TASK run on Sr3Ca3HfO8 (C2/m) (remark: doubtful) finished: hole mass (harmonic mean over directions) = 1.213 m_e
WC run on tetragonal Au8 Ge1 O8 Si1 (P-4, tetragonal) finished: hole mass (harmonic mean over directions) = 1.351 m_e